| Crystal | Symmetry | Case | Functional | Near-Fermi-level density of states (DOS, window half-width ≈ 0.2 eV) [states/eV per atom] |
|---|---|---|---|---|
| Pd2AuAgSn4 | P-3m1 | (10-10) surface, 10.8 Å film | DFT (PBEsol) | 0.475 |
| Mg4Zr5 (100) surface | No. 139 | 14.1 Å film | HSE12s | 0.892 |